First-principles data

MACE-MPA-0 (machine-learned potential) gives MnK2Cl4Br2 (space group I4/mmm) ((001) biaxial strain, ε = +1.2%) a lowest zone-center optical phonon frequency (negative if imaginary) of -26.02 cm^-1.

DFT-PBEsol predicts that AuCa2SrN (space group P4/mmm) has a lowest zone-center optical phonon frequency (negative if imaginary) of 28.55 cm^-1.

HSEsol gives Ga3Ca (space group Pm-3m) a lowest zone-center optical phonon frequency (negative if imaginary) of 71.89 cm^-1.

PET-MAD-S 1.6+D3(BJ) (machine-learned potential) gives Al2CuAgSe4 (space group I-42m) a lowest zone-center optical phonon frequency (negative if imaginary) of 55.97 cm^-1.